DFT results

1. MoNb$_2$TiS$_8$ (Imm2, no. 44), pressurized to 1 GPa: r2SCAN+D3(BJ) V/N 18.6 A^3/atom
2. Sc4SiSe3 (Cmmm): HSE06 V/N 20.3 A^3/atom
3. BiAgSrBa (F-43m, no. 216), under biaxial strain of +1% in the (111) plane: AM05 V/N 34.6 A^3/atom
4. ZrGeSi2O8 (P3): PET-OMAD-S (machine-learned potential) V/N 18.8 A^3/atom